Calculated properties

Calculations on Mn3B in Cmcm, no. 63 with r2SCAN yield a ρ of 6.77 g cm⁻³, an energy relative to competing phases of 18 meV per atom, a cohesive energy of the solid of 4.19 eV per atom and a D(E_F) of 0.23 per eV per atom.
Calculations on LaScS4 in P21, no. 4 with r2SCAN+rVV10 yield a mean atomic volume of 20.6 Å3/atom.
Calculations on LiLuTe2 in P-3m1, no. 164 with r2SCAN+rVV10 yield a ρ of 6.62 g cm⁻³ and an energy relative to competing phases of -47 meV per atom.
Calculations on double perovskite Cs2NaScF6 with r2SCAN yield a ρ of 4.33 g cm⁻³, an energy relative to competing phases of -49 meV per atom and a cohesive energy of the solid of 4.76 eV per atom.